With GGA-PBEsol, we obtain for BiN4NbZn2 [#6] (-1.5% biaxial strain in the (010) plane) an E(ε) − E(0) of 4.277 meV atom⁻¹ and an average in-plane stress (σ_xx + σ_yy)/2 (tensile > 0) of -3.281 GPa.
Calculations on CNNbZr [#99] (+1.5% uniaxial strain along [001]) with MACE-MPA-0 (machine-learned potential) yield an E(ε) − E(0) of 3.363 meV atom⁻¹ and a uniaxial tensile stress (negative in compression) of 5.724 GPa.
Calculations on Ni3Cu3Al2 [P-4m2] (-1.5% biaxial strain in the (110) plane, other dimensions held) with GGA-PBEsol (remark: doubtful) yield an E(ε) − E(0) of 6.914 meV atom⁻¹.
With PBEsol+D3, we obtain for AlGaO3 [#148] (-1.6% biaxial strain in the (0001) plane) an E(ε) − E(0) of 7.447 meV atom⁻¹ and an average in-plane stress (σ_xx + σ_yy)/2 (tensile > 0) of -8.461 GPa.
With PET-OMAD-S+D3(BJ) (machine-learned potential), we obtain for a two-dimensional crystal of GaSb3Se4Te2 (+1.5% biaxial strain in its plane) an E(ε) − E(0) of 1.831 meV atom⁻¹ and an avg. in-plane σ_2D (tension > 0) of 0.725 N/m.
Calculations on In2N7Sc3Y2 [#160] (-1% biaxial strain in the (0001) plane) with PET-OMat-S+D3(BJ) (machine-learned potential) yield an E(ε) − E(0) of 3.184 meV atom⁻¹ and an average in-plane stress (σ_xx + σ_yy)/2 (tensile > 0) of -4.129 GPa.
Calculations on a two-dimensional crystal of platinum diselenide (+1% biaxial strain in its plane) with GFN1-xTB (tight binding) yield an E(ε) − E(0) of 1.747 meV atom⁻¹ and an avg. in-plane σ_2D (tension > 0) of 0.686 N/m.
With GGA-PBEsol, we obtain for Mg5S6Zn [#12] (-2% uniaxial strain along [100]) an E(ε) − E(0) of 3.004 meV atom⁻¹ and a uniaxial tensile stress (negative in compression) of -2.757 GPa.
With GFN1-xTB (tight binding), we obtain for GaAlAs2 [P3m1] (-2.4% biaxial strain in the (0001) plane) an E(ε) − E(0) of 11.73 meV atom⁻¹ and an average in-plane stress (σ_xx + σ_yy)/2 (tensile > 0) of -3.559 GPa.
Calculations on Hf2O8TiZr [#121] (-1.6% uniaxial strain along [100]) with PET-OMAD-S (machine-learned potential) yield an E(ε) − E(0) of 2.619 meV atom⁻¹ and a uniaxial tensile stress (negative in compression) of -4.923 GPa.
Calculations on Ge3Ni4Si [#6] (+1% biaxial strain in the (001) plane) with PET-OMAD-S (machine-learned potential) yield an E(ε) − E(0) of 1.692 meV atom⁻¹ and an average in-plane stress (σ_xx + σ_yy)/2 (tensile > 0) of 2.128 GPa.
With SevenNet-0 (machine-learned potential), we obtain for Ga3InO6 [#8] (+0.75% uniaxial strain along [010]) an E(ε) − E(0) of 0.413 meV atom⁻¹ and a uniaxial tensile stress (negative in compression) of 1.481 GPa.
With GGA-PBEsol, we obtain for Si11GeN16 [P1] (-1% uniaxial strain along [001]) an E(ε) − E(0) of 1.131 meV atom⁻¹ and a uniaxial tensile stress (negative in compression) of -3.253 GPa.
Calculations on gamma-gallium selenide (+1.5% biaxial strain in the (0001) plane) with r2SCAN+D4 yield an E(ε) − E(0) of 4.121 meV atom⁻¹ and an average in-plane stress (σ_xx + σ_yy)/2 (tensile > 0) of 1.750 GPa.
Calculations on tungsten disulfide [#14] (-2% uniaxial strain along [001]) with PET-OMAD-S (machine-learned potential) yield an E(ε) − E(0) of 2.209 meV atom⁻¹ and a uniaxial tensile stress (negative in compression) of -2.206 GPa.
Calculations on CdSSeZn [#6] (+2% uniaxial strain along [010], other dimensions held) with Stillinger-Weber (force field) yield an E(ε) − E(0) of 3.521 meV atom⁻¹ and a uniaxial tensile stress (negative in compression) of 2.369 GPa.